DFT results

## monoclinic ordered La$_{2}$GaSi$_{0.5}$Ge$_{2.5}$ [C2, #5]
vdW-DF2 results
density of electronic states g(E) within roughly 0.4 eV on either side of the Fermi level: 0.440 states/eV per atom